Simulation summary

FePd₄Co₃Pt (Cm)
functional: r2SCAN
remark: doubtful: it includes the strain energy of another functional's geometry
mixing energy relative to FePd₄Pt₄ and FePd₄Co₄ in the C2/m structure: -15.89 meV/atom